compound  symmetry  case  method  remark  result
Ge₂N₂O  I4/mmm, tetragonal  -  MS1  -  electronic DOS in a window of about ±0.2 eV centered on the Fermi energy 0.096 states/eV per atom
pseudocubic Si₃P₄  P4̄3m, cubic  (110) biaxial strain, ε = -0.75%  HSE06 hybrid DFT  -  calculated lowest direct band-gap energy E_dir 1.035 eV
KAlSe2  I-42d  -  MS-PBEl  -  formation enthalpy -1.16 eV/atom
CuAlTe₂  Pm, monoclinic  under an applied pressure of 1 GPa  PET-OMAD-S+D3(BJ) (machine-learned potential)  doubtful  frequency of the lowest Γ-point optical mode (negative values denote imaginary frequencies) 38.89 cm-1
ZnSbAs₂  Cm, monoclinic  -  r2SCAN meta-GGA  without LO-TO splitting  maximum zone-center phonon frequency (no LO-TO splitting) 210 cm-1
NaHClBr  Cm  -  AM05  without LO-TO splitting  maximum zone-center phonon frequency (no LO-TO splitting) 1331 cm-1
Sc4S  R-3m  at 1 GPa  HISS  -  electronic DOS in a window of about ±0.2 eV centered on the Fermi energy 1.018 states/eV per atom
V₃Re₅  P4/mmm, tetragonal  -  OFR2  -  cell volume per atom 13.9 Å³/atom
MgTi4AlC2  P-6m2  on the lattice of MgV4AlC2  SOGGA  -  calculated bandgap energy 0.00 eV
Ca2AuCu  Amm2  -  PET-MAD-S 1.6 (machine-learned potential)  -  frequency of the lowest Γ-point optical mode (negative values denote imaginary frequencies) 90.97 cm-1
ordered In₀.₂Al₀.₈P  R3m, rhombohedral  (0001) biaxial strain, ε = +0.5%  M05-2X  -  calculated lowest direct band-gap energy E_dir 4.976 eV
Ba₂Bi₂O₅  P2₁/c, monoclinic  -  r2SCAN meta-GGA  -  ⟨ε∞⟩ 4.755; mean long-wavelength refractive index 2.180